Calculations on a Ga atom (neighbours O at 1.91, 1.91, 1.95, 2.00 and 2.08 Å; nearest metal Zn at 2.89 Å; 4.31 Å from the defect) at an O vacancy (charge +1; the missing O was bonded to 2 Ga and 1 Zn; nearest metals Ga at 1.7 Å, Ga at 1.8 Å, Zn at 2.2 Å, Zn at 3.0 Å and Ga at 3.0 Å) in a-GaZnO (Ga:Zn = 2:1) with HSE06 on r2SCAN geometries (remark: not checked against measurements; a learned potential made the glass; this method's Ga and In couplings were 30 to 70% too small in two measured radicals; the isotropic part lacks core polarization; this form is never the stable one in HSE06) yield an isotropic ⁶⁹Ga hyperfine interaction A<sub>iso</sub> of 90.0 MHz, a smallest-magnitude principal value of the ⁶⁹Ga hyperfine tensor of 87.0 MHz, a ⁶⁹Ga HFC tensor principal value of intermediate magnitude of 87.0 MHz and a principal ⁶⁹Ga HFCC (largest in magnitude) of 96.0 MHz. Calculations on gaseous PtCl⁻ (singlet, anion of: platinum monochloride) with ωB97X-D3(BJ) yield a zero-point energy of 0.022 eV and an ω<sub>e</sub> of 353 cm^-1. Calculations on an extra Al atom in amorphous Ta50C25N25 (relaxed from the largest voids, mean over sites) with DFT-r2SCAN (remark: a learned potential made the glass) yield an electrons lost by Al at its resting site (Bader analysis) of 1.90 e, an Al Bader volume at the local minimum of 6.1 Å^3, a local magnetic moment of Al in the relaxed position of 0.0 μB and a minimum interatomic distance to Al at its resting site of 1.96 Å. With RPBE//rev-vdW-DF2, we obtain for the dissociation of adsorbed CH<sub>3</sub>CCHCCH<sub>2</sub> into adsorbed CH<sub>2</sub>CCHCCH<sub>2</sub> and H on the Ni/Si-terminated NiSi(111) surface a reaction barrier measured from the adsorbed reactant of 1.22 eV. With DFT-PBEsol, we obtain for a (110) superlattice of perovskite SrTiO3 and BaTiO3 (3 and 1 cation planes in turn, stress-free, space group Pm, pseudocubic axes a ≤ b, single domain at 0 K and fixed strain) (remark: the same calculation in r2SCAN+rVV10 missed its lab check; functionals disagree over twofold along one direction; functionals disagree on how polar it is; the cell is polar, so this may be a frozen ferroelectric's response; its symmetry isn't settled; omits the quantum motion that keeps real SrTiO3 non-polar) a smallest principal value of the zero-frequency dielectric tensor of 92.5, a middle eigenvalue of ε<sub>static</sub> of 174 and a largest principal component of the total (electronic + ionic) static dielectric tensor of 308. Calculations on the vacancy-oxygen pair (VSi–ON) in sinoite (Si<sub>2</sub>N<sub>2</sub>O) (charge -2, spin 1/2, about C1 symmetry, nucleus: O with 2 Si at 1.62 Å, part of the defect, 3.04 Å from the atom with the most spin) with r2SCAN on HSE06 geometries (remark: in a test radical the isotropic part was over 25% off the all-electron value) yield an isotropic part of the ¹⁷O hyperfine tensor of 2.08 MHz and an A<sub>dip</sub>(¹⁷O) (A∥ = A<sub>iso</sub> + 2A_dip) of -0.20 MHz. Calculations on S at the coincidence interface of Rh(111) with Ti(0001) (one solute atom per 1.00 nm², matched at 16:13 surface cells, rotated by 13.9°, Ti strained by 1.6% and 1.6%) with DFT-PBEsol (remark: not checked against measurements; an idealized interface, with no sites tried inside the Ti; a lower, rearranged form isn't counted) yield a segregation energy at the most stable site, relative to a substitutional site in bulk Rh (negative = favorable segregation) of -1.30 eV. Calculations on Sn on Hf's site in monoclinic HfO2 in P21/c (charge -2, atom: O with 3 Hf at 2.10 to 2.16 Å and 1 Sn at 2.60 Å, 2.6 Å from the defect) with r2SCAN ΔSCF (remark: such values missed their lab check) yield an O 1s BE shift referenced to the same crystallographic site in the pristine host of -1.04 eV, an O 1s binding energy minus its site-averaged value in the defect-free lattice of -0.80 eV, an O 1s BE shift due to initial-state effects, relative to the same lattice site in the pristine bulk of -0.86 eV and a final-state term of the O 1s CLS (referenced to the equivalent site in the defect-free bulk) of -0.18 eV. Calculations on C at the (11-22)[1-100] symmetric tilt grain boundary in hcp Ru (interstitial, 1.06 solute atoms per nm²) with LAK + Landauer transport (remark: the same calculation in r2SCAN missed its lab check on pure metals' clean boundaries; may not be converged) yield a change in specific resistance relative to the clean grain boundary of 0.004 fΩ m², an areal resistance of 0.397 fΩ m², a mean probability of electron backscattering at the interface of 40.1 % and a Landauer conductance divided by cross-sectional area of 1.010 ×10¹⁵ S/m². With DFT-r2SCAN, we obtain for a random wurtzite Ga0.25Al0.75N alloy a mean Bader charge of Al of 2.50 e, a mean Bader charge of Ga of 1.66 e and a mean Bader charge of N of -2.29 e. With RPBE-D3(0) on r2SCAN+rVV10 geometries, we obtain for a single He atom on a pristine freestanding h-BN monolayer (remark: r2SCAN+rVV10 missed its lab check on the few such cases measured; partly strain, at r2SCAN+rVV10's lattice constant) a permeation TS energy (gas-phase reference) of 9.14 eV and an energy difference between the permeation transition state and the physisorbed state of 9.17 eV. Calculations on polar orthorhombic (Pca21) HfO2 with W on 6.25% of the cation sites and compensating vacancies on 3.12% of the cation sites (stress-free, one quasi-random Hf29W2O64 cell, single domain, axis 1 the long one and 3 along the polarization as counted from fluorite) with DFT-r2SCAN (remark: not checked against measurements) yield a second-order elastic constant C44 of 83 GPa, a second-order elastic constant C55 of 79 GPa and a second-order elastic constant C66 of 121 GPa. With DFT-HSE06, we obtain for a missing aluminum atom (VAl) in sapphire (Al<sub>2</sub>O<sub>3</sub>) (charge -1, spin 1, about C1 symmetry, nucleus: Al with 6 O at 1.84 to 1.99 Å, 1.87 Å from the atom with the most spin, mean of 2 alike) an e²qQ/h of ²⁷Al of -2.12 MHz, an EFG asymmetry (V<sub>xx</sub> − V<sub>yy</sub>)/V<sub>zz</sub> of 0.42, a Voronoi spin population of the atom of -0.004 electrons, an integrated s spin density inside the atomic PAW sphere of -0.002 electrons and a p-projected spin magnetization within the atom's PAW sphere of -0.004 electrons. With ωB97M-V//ωB97X-D3(BJ), we obtain for the gas-phase ion-pair formation e⁻ + GeCl3(OSiMe3) → GeCl3⁻ + OSiMe3⁺ (rearranged) + e⁻ (remark: not checked against measurements) a reaction threshold energy from thermochemistry at 0 K of 6.47 eV. With rev-vdW-DF2//r2SCAN+rVV10, we obtain for the reaction HBpin → C6H12BO2* + H* (by C-H scission; HBpin = pinacolborane) on bare Mo(110) slab (1.12 nm² cell) (remark: not checked against measurements) a reaction energy before product desorption, relative to the separated reactants, with the surface annealed of -2.27 eV. With DFT-r2SCAN, we obtain for polar orthorhombic (Pca21) Hf<sub>0.5</sub>Zr<sub>0.5</sub>O<sub>2</sub> with Mg on 6.25% of the cation sites and compensating vacancies on 3.12% of the O sites (stress-free, one quasi-random Hf15Zr15Mg2O62 cell, single domain, axis 1 the long one and 3 along the polarization as counted from fluorite) (remark: not checked against measurements) a stress-form piezoelectric constant (e33) of -0.70 C/m2, a stress-form piezoelectric constant (e31) of -0.96 C/m2, a stress-form piezoelectric constant (e32) of -1.15 C/m2, a stress-form piezoelectric constant (e15) of -0.06 C/m2 and a stress-form piezoelectric constant (e24) of 0.68 C/m2. With RPBE//rev-vdW-DF2, we obtain for the reaction 6 Al(C2H5)3(g) + Ru(CO)4(g) → RuAl6(s) + 9 C2H4(g) + 9 C2H6(g) + 4 CO(g) (remark: this method missed its lab check, putting depositions too far uphill) a reaction energy from total electronic energies of -0.71 eV, a Gibbs free energy change at 200 °C for gaseous reactants and products each at 1 bar of -10.12 eV, a Gibbs free energy change at 300 °C for gaseous reactants and products each at 1 bar of -11.95 eV and a Gibbs free energy change at 400 °C for gaseous reactants and products each at 1 bar of -13.73 eV. With DFT (LDA), we obtain for a SrTiO<sub>3</sub>–LaAlO<sub>3</sub> perovskite superlattice with (001) orientation (2 and 2 cation planes in turn, stress-free, space group P4bm, pseudocubic axes a ≤ b) (remark: the same calculation in PBEsol on the r2SCAN+rVV10 structure missed its lab check) a high-frequency dielectric constant along a of 5.44, an electronic dielectric constant ε<sub>∞</sub> along b of 5.44 and a c-axis electronic dielectric constant of 5.21. With DFT-PBEsol, we obtain for C<sub>i</sub> migration in wurtzite ZnO (path: the lowest for long-range travel within one plane, charge +2) (remark: a rival form or path lies close; not checked against measurements) a migration volume ΔV<sub>m</sub> = ∂E<sub>m</sub>/∂P of -3.2 Å^3, a ∂E<sub>m</sub>/∂ε<sub>biax</sub> in the (001) plane, tensile strain positive of 75 meV/%, a lower limit over orientations of the slope of hopping barrier versus tensile strain, uniaxial loading along [100] of -14 meV/% and a maximum strain derivative of the migration barrier over orientations, uniaxial stress along [100] (tensile strain positive) of 71 meV/%. With ωB97X-D3(BJ), we obtain for the gas-phase reaction HF + Si(O)(OSiH3)2 → SiF(OH)(OSiH3)2 (second reactant: a molecular model of a silanone, which is an Si=O; surface modeled: silica) a d(H-F) for the reacting bond of reactant 1 of 0.93 Å and a BO_Mayer(H–F) of the reacting bond in reactant 1 of 0.97. Calculations on a surface Si atom (bonded to O and 2 Si, and to F of the adsorbate; 1.5 Å below the adsorbate-free surface's top heavy atom) beside reacted hexafluorobutadiene (split into C4F5 (on Si) and F (on Si)) on (2×1)-reconstructed Si(100) surface with one Si–OH and one Si–H per dimer, all Si–OH on the same side of the row (coverage 0.85 per nm²) with r2SCAN on r2SCAN+rVV10 geometries (remark: other products may be lower) yield a ground-state Bader charge of Si of 1.55 e and a final-state Bader charge of Si, including the core-hole charge of 0.86 e. With rev-vdW-DF2 + harmonic transition-state theory, we obtain for outward diffusion of H at the ferromagnetic Co(0001) surface (2.1 H atoms/nm², from its most stable site up to 2.15 Å deep to that on the surface, no tunneling) a log₁₀(k/s⁻¹) at 200 °C of 10.9, a log₁₀(k/s⁻¹) at 300 °C of 11.3 and a log₁₀(k/s⁻¹) at 400 °C of 11.6. With DFT (LDA), we obtain for trilayer MoS<sub>2</sub>–WS<sub>2</sub>–WS<sub>2</sub> stacked AbA–BaB–AcA from the bottom up (sites lettered from the bottom, anions in capitals, strained to a common lattice) (remark: not checked against measurements) an interlayer distance between the facing atomic planes of layers 1 and 2 from the bottom of 2.932 Å and an interlayer distance between the facing atomic planes of layers 2 and 3 from the bottom of 2.944 Å. With DFT-r2SCAN, we obtain for an In atom (bonded to 6 O; 2.92 Å from the defect) at interstitial H (charge -1; as a hydroxyl; nearest metals Zn at 2.6 Å, In at 2.7 Å, In at 2.7 Å, In at 2.7 Å and In at 2.9 Å) in a-InGaZnO<sub>4</sub> model prepared by cooling at 270 K/ps (remark: not checked against measurements; a learned potential made the glass; it may ionize in a larger cell; metals trap two of the electrons, and in HSE06 such forms are almost never as stable as charge +1; without the cell's charged background, about 0.2 eV higher per unit of positive charge; with the core hole its sign may differ) an initial-state contribution to the In 1s binding energy shift from the average over In atoms in the defect-free film of -0.46 eV and a defect-induced initial-state shift in the In 1s binding energy of the same atom of -0.09 eV.